Simulation summary

1. C replacing O near the interface of an amorphous HfO2 layer on amorphous InGa3Zn2O8, at a depth of 1.9 Å in amorphous InGa3Zn2O8 from interface 1: HSE (remark: one site in one model; one charge is only metastable; the glass itself may hold the carrier; includes a wider rearrangement of the stack; an unsure charge correction; this method missed its lab check) ε(+6/+4) − E_VBM, a-InGa3Zn2O8 2.88 eV